Crystal	System	Functional	Quadrupole coupling eQVzz/h of ⁶⁹Ga [MHz]	Net spin on the atom (in its Voronoi cell) [electrons]
GaN	silver in an interstitial position (Ag_i), charge +2, spin 1/2, about Cs symmetry, nucleus: Ga with 4 N at 1.90 to 2.01 Å and 1 Ag at 2.57 Å, 2.01 Å from the atom with the most spin, mean of 2 alike	r²SCAN on HSE06 geometries	-28.6	-0.006